Simulation summary

- bare Pt(111), ordered monolayer of the sulfonic acid C8H18O3S (R-SO3H → RSO3* + ½ H2, R = octyl), 5 molecules per nm², 1 per cell: r²SCAN+rVV10 on rev-vdW-DF2 geometries (remark: this kind of calculation missed its lab check; such changes were mostly too negative; includes a rearrangement of the surface) coating-induced work function change -2.41 eV
- an O vacancy holding one H in amorphous In-Nb oxide (In:Nb = 5:1): HSE06 (remark: a learned potential made the glass; not checked against measurements) standard deviation among sites of the lowest single-hop barrier for hydrogen hopping from a metal to a hydroxyl, charge state +1 0.87 eV, σ(Ea,min) over sites for a single metal-to-metal H hop, q = +1 0.65 eV
- vacant oxygen site near the boundary between the Al2O3 overlayer and indium-terminated InP(001), 2.5 Å into the amorphous Al2O3 from interface 1, the upper cation-terminated (001) face of InP against Al2O3, at a site bonded to 3 Al: HSE06 (remark: one site in one model; shallow levels aren't counted; includes a wider rearrangement of the stack; a lower structure may be missing) defect charge q stable over the whole InP bandgap 2 e
- Pt-for-N substitution at one site 2.1 Å below the TiN(100) surface: r²SCAN+rVV10 on rescaled rev-vdW-DF2 geometries (remark: the same calculation in rev-vdW-DF2 missed its lab check on pure metals) defect formation energy of substitutional Pt at N site, referenced to elemental solid Pt and gaseous NH3 minus 3/2 H2 6.25 eV, impurity segregation energy, E(this site) − E(same site type 4.3 Å deep) -0.35 eV
- the reaction Ir(MeCp)(chd)* → Ir(cyclo[CH2CHCHCHCHCH])(MeCp)* + H* on Ir(211) precovered with 5.5 H per nm², 1.82 nm² cell, chd: 1,3-cyclohexadiene: harmonic transition-state theory on RPBE//rev-vdW-DF2 (remark: may be too fast, as any rise to the separated fragments isn't counted) log10 of the reactive uptake coefficient at 300 °C, excluding site blocking by the layer -9.0
- In-Ga-Zn oxide (amorphous, 2:1:2 metal atomic ratio), O atom (neighbours Ga at 1.86 Å (which has 5 O), Zn at 1.89 Å (5 O), Zn at 1.90 Å (4 O); 3.94 Å from the defect) at an O vacancy (charge +2; the missing O was bonded to 3 In and 1 Zn; nearest metals Zn at 2.0 Å, In at 2.2 Å, In at 2.6 Å, Zn at 2.8 Å and In at 3.2 Å), convolved with a 1 eV broadening function, energies calibrated on the observed peak of ZnO: r²SCAN with a full core hole (remark: not checked against measurements; a learned potential made the glass) peak absorption cross section at the oxygen K edge (1st peak out of 6) 1.02 Mb, X-ray absorption cross-section σ at the 2nd of 6 O K-edge peaks 0.97 Mb, absolute height of the 3rd of 6 oxygen K-edge absorption peaks 0.62 Mb, peak absorption cross section σ_peak at the oxygen K edge (4th peak out of 6) 0.51 Mb, peak absorption cross section σ_peak at the oxygen K edge (5th peak out of 6) 0.52 Mb, peak absorption cross section σ_peak at the oxygen K edge (6th peak out of 6) 0.44 Mb
- Al2O3-covered Al0.25Ga0.75N(0001), O vacancy (charge +1; spin moment 1 μB; 3.0 Å into the amorphous Al2O3 from the interface at the Ga face (0001) of Al0.25Ga0.75N; nearest its centre are Al at 2.0 Å, Al at 2.2 Å and O at 2.2 Å) in a stack: PBEsol on HSE06 geometries (remark: atoms' shifts narrowly missed their lab check; one small model of the interface; the glass has partly ordered) defect-induced Al 2p core-level binding-energy shift without final-state effects, for an individual atom 3.1 Å from the defect centre 0.31 eV, defect-induced Al 2p core-level binding-energy shift without final-state effects, for an individual atom 3.3 Å from the defect centre 0.49 eV
- ZrO2:(Y,H) in the polar Pca2₁ phase, 3.12% cation-site Y and 1.56% anion-site H, fully relaxed (zero stress), one Zr31YO63H SQS realization, single ferroelectric domain, Voigt axes 1 ∥ long lattice vector and 3 ∥ P counted from fluorite: PBEsol (remark: not checked against measurements) piezoelectric charge constant d33 -2.5 pm/V, piezoelectric charge constant d31 -2.1 pm/V, piezoelectric charge constant d32 -3.1 pm/V, piezoelectric charge constant d15 -2.9 pm/V, piezoelectric charge constant d24 9.4 pm/V, d33,f with in-plane substrate clamping, along c -4.19 pm/V
- monoclinic hafnium dioxide [No. 14], S replacing O paired with Y replacing Hf (S_O–Y_Hf), defect charge +1, O site with CN = 3, host d(O–Hf) = 2.04–2.14 Å: r2SCAN (remark: such values missed their lab check, which had only other elements) initial-state chemical shift of the hafnium 4f binding energy for one atom 2.6 Å from the centre of the defect, referenced to the perfect lattice 0.25 eV, initial-state chemical shift of the hafnium 4f binding energy for one atom 2.7 Å from the centre of the defect, referenced to the perfect lattice 0.19 eV, initial-state chemical shift of the hafnium 4f binding energy for one atom 3.4 Å from the centre of the defect, referenced to the perfect lattice 0.23 eV, initial-state chemical shift of the hafnium 4f binding energy for one atom 3.7 Å from the centre of the defect, referenced to the perfect lattice 0.30 eV, initial-state chemical shift of the hafnium 4f binding energy for one atom 4.0 Å from the centre of the defect, referenced to the perfect lattice 0.41 eV
- aqueous cleavage of the Si-Si bond of SiH-Si at a corner of a ten-atom cage cut from silicon and capped with H, as on a (111) face (a cluster model of silicon) by F⁻ with NH4⁺, explicit solvation by 3 extra waters, 1 molar etchant in preassociated form, direct channel, not via an adduct: ωB97M-V/C-PCM//B3LYP-D4 (remark: this method missed its lab check) Gibbs free energy of the reactant complex relative to the separated reactants at 25 °C 38.3 kJ/mol, intermediate free energy referenced to the free reactants (bond broken, entering group bonded to the centre, 25 °C) 95.2 kJ/mol, ΔG_TS2 (Si-O bond forming + H transfer, T = 25 °C, relative to the free reactants) 111.8 kJ/mol, Gibbs free energy of the product complex relative to the separated reactants at 25 °C -4.9 kJ/mol
- reaction Ni(EtCp)2(g) + 4 SiH2I2(g) → NiSi2(s) + 2 cyclo[C(CHCH3)CHCHCHCH](g) + 2 SiI4(g) + 5 H2(g): rev-vdW-DF2 (remark: this method missed its lab check, putting depositions too far uphill) reaction energy (electronic) 0.01 eV, reaction free energy ΔG(T = 200 °C, pi = 1 bar for each gas) -2.40 eV, reaction free energy ΔG(T = 300 °C, pi = 1 bar for each gas) -2.81 eV, reaction free energy ΔG(T = 400 °C, pi = 1 bar for each gas) -3.24 eV
- gallium mononitride, Cd replacing Ga (Cd_Ga), charge 0, spin 1/2, about Cs symmetry, nucleus: N with 3 Ga at 1.90 to 1.92 Å and 1 Cd at 2.14 Å, 3.56 Å from the atom with the most spin, mean of 2 alike: HSE06 nitrogen-14 hyperfine interaction tensor eigenvalue closest to zero -1.24 MHz, intermediate-magnitude principal value of the ¹⁴N hyperfine tensor -1.29 MHz, largest-magnitude principal component of the nitrogen-14 hyperfine interaction 7.66 MHz, core contribution to A_iso(¹⁴N) -2.95 MHz